Simulation summary

With VASP (PBEsol, Makov-Payne), we obtain for Sn–V_O pair (threefold O site) in polar-phase HfO2 for Δμ(O) = −4 eV a depth of the first electron of 2.67 eV, an optical depth of the first electron of 3.86 eV and a binding energy of 0.162 eV.